Computed values

Crystal; Space group; Case; Method; Remark; Result
HfZrO4; Pc; Ar migration by the interstitial mechanism, ordered ferroelectric, charge 0; HSE06 hybrid DFT; r2SCAN's barrier changed by -0.35 eV from the smaller supercell to the larger, so it may not be converged in the cell's size; migration energy barrier along the [0 0 1] direction 1.45 eV
TbAgPb; P6_3mc; Al as a dilute alloying solute; r2SCAN meta-GGA; it replaces Pb; "dissolution energy at saturation -0.11 eV; solute-induced volume change -8.7 Å³ per solute atom"
Sr3AlO4F(100) surface; I4/mcm; terminated by Sr over 2 O; r2SCAN meta-GGA; -; surface energy σ 1.10 J/m²
Sr6ScAl(BO3)6; R-3; Gd incorporated on the Sr sublattice (GdSr); HSE06 hybrid DFT; "further charges may be stable; 4f levels left out"; "charge-state transition level (+1/−1) referenced to the VBM 5.77 eV; charge-state transition level (+1/−1) under the CBM 1.12 eV"